DFT results

the product adduct in the gas-phase ligand-exchange reaction of VCl$_4$ with Al(C$_2$H$_5$)$_3$ to give V(C$_2$H$_5$)Cl$_3$ and Al(C$_2$H$_5$)$_2$Cl (doublet) was studied in ωB97M-V//ωB97X-D3(BJ) (remark: not checked against measurements), where its ΔH_298 with respect to the isolated reactants equals -164.4 kJ mol⁻¹. Within r2SCAN-D4//ωB97X-D3(BJ), an intermediate (IM) formed from WF$_6$ and SiHCl en route to the insertion product W(SiHClF)F$_5$ in the gas phase (singlet, with both the old and the new bonds, off the path) (remark: not checked against measurements) is found to have a ΔH_298 with respect to the isolated reactants of -56.6 kJ mol⁻¹. the reactant complex of the gas-phase abstraction YCl3 + SiCl3 → YCl2 + SiCl4 (doublet) was studied in ωB97M-V//ωB97X-D3(BJ) (remark: not checked against measurements), where its ΔH_298 with respect to the isolated reactants equals -71.1 kJ mol⁻¹. the pre-reaction complex of the gas-phase ligand exchange GeCl(CH$_3$)$_3$ + Al(CH$_3$)$_3$ → Ge(CH$_3$)$_4$ + Al(CH$_3$)$_2$Cl (singlet) was studied in PW6B95-D3(BJ)//ωB97X-D3(BJ) (remark: not checked against measurements), where its ΔH_298 with respect to the isolated reactants equals -44.2 kJ mol⁻¹. Within r2SCAN-D4//ωB97X-D3(BJ), the reactant complex of the gas-phase protolysis NiCl2 + HBr → NiBrCl + HCl (triplet) (remark: not checked against measurements) is found to have a ΔH_298 with respect to the isolated reactants of -38.6 kJ mol⁻¹. the reactant complex of the gas-phase abstraction Si(CH3)3(N(CH3)2) + O → Si(CH3)3(N(CH2)(CH3)) + OH (triplet) was studied in r2SCAN-D4//ωB97X-D3(BJ) (remark: not checked against measurements), where its ΔH_298 with respect to the isolated reactants equals -62.8 kJ mol⁻¹. the reactant complex of the gas-phase protolysis Ni(tmeda)Cl2 + H2O2 → Ni(tmeda)(OOH)Cl + HCl (triplet; tmeda: tetramethylethylenediamine) was studied in PW6B95-D3(BJ)//ωB97X-D3(BJ) (remark: not checked against measurements), where its ΔH_298 with respect to the isolated reactants equals -69.9 kJ mol⁻¹. Within ωB97M-V//ωB97X-D3(BJ), the encounter complex of the gas-phase protolysis Ta(N(CH$_3$)$_2$)5 + N$_2$H$_4$ → Ta(N(CH$_3$)$_2$)4(NH$_2$NH) + HN(CH$_3$)$_2$ (singlet) (remark: not checked against measurements) is found to have a ΔH_298 with respect to the isolated reactants of -55.4 kJ mol⁻¹. Within r2SCAN-D4//ωB97X-D3(BJ), the reactant complex of the gas-phase ligand exchange InCl3 + SiH(CH3)3 → InHCl2 + SiCl(CH3)3 (singlet) (remark: not checked against measurements) is found to have a ΔH_298 with respect to the isolated reactants of -55.1 kJ mol⁻¹. Within ωB97M-V//ωB97X-D3(BJ), an intermediate minimum on the potential energy surface for the gas-phase oxidative addition Pt(CH$_3$)$_2$ + SiHCl$_3$ → PtH(SiCl$_3$)(CH$_3$)$_2$ (singlet, with both the old and the new bonds) (remark: not checked against measurements) is found to have a ΔH_298 with respect to the isolated reactants of -97.7 kJ mol⁻¹. the RuOF$_4$···HCOOH precursor complex on the gas-phase protolysis pathway to RuO(HCOO)F$_3$ + HF (singlet) was studied in ωB97M-V//ωB97X-D3(BJ) (remark: not checked against measurements), where its ΔH_298 with respect to the isolated reactants equals -57.9 kJ mol⁻¹. Within r2SCAN-D4//ωB97X-D3(BJ), the reactant complex of the gas-phase abstraction Rh(EtCp)(cod) + CH3 → Rh(cyclo[CH2CH2CHCHCH2CHCHCH])(EtCp) + CH4 (doublet; cod: 1,5-cyclooctadiene) (remark: not checked against measurements) is found to have a ΔH_298 with respect to the isolated reactants of -1.3 kJ mol⁻¹. Within PW6B95-D3(BJ)//ωB97X-D3(BJ), the entrance-channel complex of the gas-phase RuH$_2$(PF$_3$)$_3$ + CH$_3$OH → RuH$_3$(CH$_3$O)(PF$_3$)$_3$ oxidative addition (singlet) (remark: not checked against measurements) is found to have a ΔH_298 with respect to the isolated reactants of -76.3 kJ mol⁻¹. an intermediate of the gas-phase ligand exchange Mo(CH2CHCH2)Cp(CO)2 + AlH(CH3)2 → MoHCp(CO)2 + Al(CH2CHCH2)(CH3)2 (singlet, with both the old and the new bonds) was studied in PBE0-D3(BJ)//ωB97X-D3(BJ) (remark: not checked against measurements), where its ΔH_298 with respect to the isolated reactants equals -41.5 kJ mol⁻¹. the MoO$_2$I$_2$···H$_2$O$_2$ precursor complex on the gas-phase protolysis pathway to MoO$_2$(OOH)I + HI (singlet) was studied in r2SCAN-D4//ωB97X-D3(BJ) (remark: not checked against measurements), where its ΔH_298 with respect to the isolated reactants equals -34.2 kJ mol⁻¹. the pre-reaction complex of the gas-phase ligand exchange SiH$_3$F + BH$_3$ → SiH$_4$ + BH$_2$F (singlet) was studied in ωB97M-V//ωB97X-D3(BJ) (remark: not checked against measurements), where its ΔH_298 with respect to the isolated reactants equals -61.9 kJ mol⁻¹. Within PW6B95-D3(BJ)//ωB97X-D3(BJ), the TaF$_5$···CH$_3$CH$_2$OH precursor complex on the gas-phase protolysis pathway to Ta(CH$_3$CH$_2$O)F$_4$ + HF (singlet) (remark: not checked against measurements) is found to have a ΔH_298 with respect to the isolated reactants of -106.9 kJ mol⁻¹. the pre-reaction complex of the gas-phase ligand exchange TaH$_2$(CH$_3$O)$_3$ + AlH$_3$ → TaH$_3$(CH$_3$O)$_2$ + AlH$_2$(CH$_3$O) (singlet) was studied in ωB97M-V//ωB97X-D3(BJ) (remark: not checked against measurements), where its ΔH_298 with respect to the isolated reactants equals -144.2 kJ mol⁻¹. Within ωB97M-V//ωB97X-D3(BJ), the reactant complex (RC) for the abstraction Ta(CH$_3$)$_3$Cl$_2$(g) + H(g) → Ta(CH$_2$)(CH$_3$)$_2$Cl$_2$(g) + H$_2$(g) (doublet) (remark: not checked against measurements) is found to have a ΔH_298 with respect to the isolated reactants of 1.3 kJ mol⁻¹. an intermediate local minimum on the potential energy surface of the gas-phase protolysis SiHCl(NH$_2$)$_2$ + NH$_3$ → SiH(NH$_2$)$_3$ + HCl (singlet, whose only reacting bonds are the old H-N and the new Si-N) was studied in r2SCAN-D4//ωB97X-D3(BJ) (remark: not checked against measurements), where its ΔH_298 with respect to the isolated reactants equals 9.1 kJ mol⁻¹. the product adduct in the gas-phase ligand-exchange reaction of PtHF$_5$ with AlH$_3$ to give PtH$_2$F$_4$ and AlH$_2$F (triplet) was studied in ωB97M-V//ωB97X-D3(BJ) (remark: not checked against measurements; a species has a lower, rearranged form; strong spin-orbit coupling is left out), where its ΔH_298 with respect to the isolated reactants equals -882.2 kJ mol⁻¹. Within PW6B95-D3(BJ)//ωB97X-D3(BJ), the product adduct in the gas-phase ligand-exchange reaction of BCl$_2$CH$_2$CH$_3$ with Zn(C$_2$H$_5$)$_2$ to give BCl(CH$_2$CH$_3$)$_2$ and Zn(C$_2$H$_5$)Cl (singlet) (remark: not checked against measurements) is found to have a ΔH_298 with respect to the isolated reactants of -132.5 kJ mol⁻¹. Within r2SCAN-D4//ωB97X-D3(BJ), the pre-reaction complex of the gas-phase ligand exchange SiH$_2$(CH$_3$)$_2$ + AlH$_3$ → SiH$_3$CH$_3$ + AlH$_2$(CH$_3$) (singlet) (remark: not checked against measurements) is found to have a ΔH_298 with respect to the isolated reactants of -41.0 kJ mol⁻¹. the reactant complex of the gas-phase ligand exchange Ir(CH3)F5 + Al(CH3)3 → Ir(CH3)2F4 + Al(CH3)2F (quartet) was studied in r2SCAN-D4//ωB97X-D3(BJ) (remark: not checked against measurements; strong spin-orbit coupling is left out), where its ΔH_298 with respect to the isolated reactants equals -226.3 kJ mol⁻¹.